Compound & Space group & System & Method & Result & measured \\
\hline
SnO2 & Pbca & - & r²SCAN & density 6.606 g/cm³; mean nearest-neighbour (NN) spacing 2.045 angstrom; cell parameter a 5.482 angstrom; unit cell dimension b 9.632 angstrom; c-axis length 5.739 angstrom; avg. NN distance at the Sn site (6 neighbors) 2.064 angstrom & SnO2 (tetragonal, P42/mnm): density = 7 g/cm³ \\
ordered Al2Se1.5S1.5 & Cm & -0.5% uniaxial strain parallel to [001] & HSE06+D3(BJ) & mean atomic volume 20.2 Å3/atom & - \\